LDA predicts that Fe2Ni3(001) (No. 71) (19.0-Å-thick slab) (remark: doubtful: it includes the strain energy of another functional's geometry) has an E_surf of 3.4 J/m2.
PET-OMat-S (machine-learned potential) predicts that PtSi2Ti (No. 26) (remark: without LO-TO splitting) has a highest Γ-point phonon frequency of 390 cm-1.